DFT results

compound & system & theory & remark & relative energy with respect to the wurtzite phase [meV per formula unit] \\
\hline
cubic (B1) Al$_{0.75}$Sc$_{0.25}$N with 4.17% cation-site Hf and 4.17% anion-site C substitution & stress-free, one quasi-random Al34Sc12Hf2C2N46 cell & DFT (LDA) & the same calculation in r2SCAN+rVV10 missed its lab check & 54.2 \\
zb-GaN:Li,Ti with Li on 8.33% and Ti on 16.7% of cation sites & stress-free, one quasi-random Ga36Ti8Li4N48 cell & DFT (r2SCAN) & not checked against measurements & 60.8 \\
layered hexagonal phase of GaN containing beryllium at 25% and tin at 25% of the cation sites, constrained to stay flat & stress-free, one quasi-random Ga24Be12Sn12N48 cell & DFT (r2SCAN) & not checked against measurements & 352.3 \\
GaN in the NaCl (B1) structure containing 4.17% lithium and 8.33% titanium on the metal sites & stress-free, one quasi-random Ga42Ti4Li2N48 cell & DFT (PBEsol) & the same calculation in r2SCAN+rVV10 missed its lab check & 661.8 \\
zb-Al$_{0.67}$Sc$_{0.33}$N:Mg,Si with Mg on 8.33% and Si on 8.33% of cation sites & stress-free, one quasi-random Al24Sc16Si4Mg4N48 cell & HSE06 on r²SCAN+rVV10 geometries & not checked against measurements & 91.4 \\
zinc blende AlN with Be on 25% of the cation sites and Si on 25% of the cation sites & stress-free, one quasi-random Al24Be12Si12N48 cell & DFT (PBEsol) & not checked against measurements & 12.5 \\
Ce-doped rocksalt ZnO with Ce on 2.08% of cation sites and charge-compensating cation vacancies on 2.08% & stress-free, one quasi-random Zn46CeO48 cell & DFT (LDA) & the same calculation in r2SCAN+rVV10 missed its lab check & 185.6 \\
zincblende Al$_{0.75}$Sc$_{0.25}$N with 2.08% of the cations replaced by Be and 2.08% of the anions by O & stress-free, one quasi-random Al35Sc12BeN47O cell & DFT (PBEsol) & not checked against measurements & 93.9 \\
GaN in the NaCl (B1) structure containing 8.33% beryllium and 8.33% silicon on the metal sites & stress-free, one quasi-random Ga40Be4Si4N48 cell & DFT (PBEsol) & the same calculation in r2SCAN+rVV10 missed its lab check & 826.7 \\
layered hexagonal phase of AlN containing beryllium at 25% and tin at 25% of the cation sites, constrained to stay flat & stress-free, one quasi-random Al24Be12Sn12N48 cell & DFT (r2SCAN) & not checked against measurements & 303.6 \\
AlN in the NaCl (B1) structure containing 25% magnesium and 12.5% vanadium on the metal sites & stress-free, one quasi-random Al30Mg12V6N48 cell & DFT (LDA) & the same calculation in r2SCAN+rVV10 missed its lab check & 25.2 \\
GaN in the NaCl (B1) structure containing 12.5% zinc and 12.5% germanium on the metal sites & stress-free, one quasi-random Ga36Zn6Ge6N48 cell & DFT (LDA) & the same calculation in r2SCAN+rVV10 missed its lab check & 795.5 \\
rock salt AlN with Be on 8.33% of the cation sites and Si on 8.33% of the cation sites & stress-free, one quasi-random Al40Be4Si4N48 cell & DFT (LDA) & the same calculation in r2SCAN+rVV10 missed its lab check & 257.5 \\
zinc blende GaN with Ca on 33.3% of the cation sites and Nb on 16.7% of the cation sites & stress-free, one quasi-random Ga24Ca16Nb8N48 cell & HSE06 on r²SCAN+rVV10 geometries & not checked against measurements & 46.7 \\
GaN in the NaCl (B1) structure containing 25% magnesium and 25% germanium on the metal sites & stress-free, one quasi-random Ga24Mg12Ge12N48 cell & r²SCAN+rVV10 & this method missed its lab check & 556.0 \\
zb-GaN:Cr with Cr on 25% of cation sites & stress-free, one quasi-random Ga36Cr12N48 cell & r²SCAN+rVV10 & not checked against measurements; a structure has almost no gap, so the k-mesh may be too coarse & -5.9 \\
zb-AlN:B,Lu with B on 4.17% and Lu on 4.17% of cation sites & stress-free, one quasi-random Al44B2Lu2N48 cell & r²SCAN+rVV10 & not checked against measurements & 53.7 \\
layered hexagonal phase of ZnO containing sodium at 8.33% and yttrium at 8.33% of the cation sites, constrained to stay flat & stress-free, one quasi-random Zn40Na4Y4O48 cell & DFT (PBEsol) & not checked against measurements & 73.5 \\
rock salt GaN with Be on 8.33% of the cation sites and Sn on 8.33% of the cation sites & stress-free, one quasi-random Ga40Be4Sn4N48 cell & DFT (LDA) & the same calculation in r2SCAN+rVV10 missed its lab check & 789.7 \\
AlN in the NaCl (B1) structure containing 4.17% strontium and 4.17% zirconium on the metal sites & stress-free, one quasi-random Al44Sr2Zr2N48 cell & DFT (PBEsol) & the same calculation in r2SCAN+rVV10 missed its lab check & 264.1 \\
layered hexagonal phase of GaN containing strontium at 12.5% and tin at 12.5% of the cation sites, constrained to stay flat & stress-free, one quasi-random Ga36Sr6Sn6N48 cell & DFT (r2SCAN) & not checked against measurements & 388.5 \\
layered hexagonal phase of Al$_{0.75}$Sc$_{0.25}$N containing zinc at 2.08% and zirconium at 2.08% of the cation sites, constrained to stay flat & stress-free, one quasi-random Al34Sc12ZrZnN48 cell & DFT (LDA) & not checked against measurements & 67.0 \\
zinc blende Al0.67Sc0.33N with Zn on 4.17% of the cation sites and Si on 4.17% of the cation sites & stress-free, one quasi-random Al28Sc16Si2Zn2N48 cell & DFT (LDA) & not checked against measurements & 90.0 \\
zb-ZnS:Cd with Cd on 4.17% of cation sites & stress-free, one quasi-random Zn46Cd2S48 cell & HSE06 on r²SCAN+rVV10 geometries & not checked against measurements & -3.0 \\
layered hexagonal (held flat) AlN with Mg on 12.5% of the cation sites and Hf on 12.5% of the cation sites, with the dopants filling whole columns along c & stress-free, Al36Mg6Hf6N48 cell & DFT (LDA) & not checked against measurements & 108.8 \\
layered hexagonal phase of AlN containing strontium at 8.33% and germanium at 8.33% of the cation sites, constrained to stay flat & stress-free, one quasi-random Al40Sr4Ge4N48 cell & DFT (r2SCAN) & not checked against measurements & 331.5 \\
flat-held layered hexagonal AlN containing P substituents on 2.08% of anion sites & stress-free, Al48PN47 cell & DFT (PBEsol) & not checked against measurements & 209.3 \\
sphalerite-type ZnO with Ga occupying 12.5% of the cation sublattice and compensating vacancies occupying 6.25% of it & stress-free, one quasi-random Zn39Ga6O48 cell & DFT (PBEsol) & not checked against measurements & 22.8 \\
zincblende AlN with 2.08% of the cations replaced by Si and 2.08% of the anions by C & stress-free, one quasi-random Al47SiCN47 cell & DFT (r2SCAN) & not checked against measurements & 47.8 \\
zinc blende AlN with Mg on 25% of the cation sites and Hf on 25% of the cation sites & stress-free, one quasi-random Al24Mg12Hf12N48 cell & DFT (PBEsol) & not checked against measurements & 38.8 \\
ZnO in the zinc blende structure with Se on 8.33% of anion sites & stress-free, Zn48O44Se4 cell & DFT (PBEsol) & not checked against measurements & 18.2 \\
indium-doped, cation-deficient Zn$_{0.67}$Mg$_{0.33}$O, hexagonal BN-like polymorph with planarity enforced, 12.5% dopant and 6.25% compensating vacancies on cation sites & stress-free, one quasi-random Zn23Mg16In6O48 cell & HSE06 on r²SCAN+rVV10 geometries & not checked against measurements & 6.2 \\